Compound, Space group, Case, Theory, Remark, Result
Cu, Fm-3m, "randomly placed Cl atoms on Cu sites, 2.9 per 100 lattice sites", PBEsol, -, density of states at the Fermi level 0.29 states/(eV atom)
zinc blende GaN with Be on 16.7% of the cation sites and Sn on 16.7% of the cation sites, -, "stress-free, one quasi-random Ga32Be8Sn8N48 cell", r2SCAN+rVV10, not checked against measurements, a 4.481 angstrom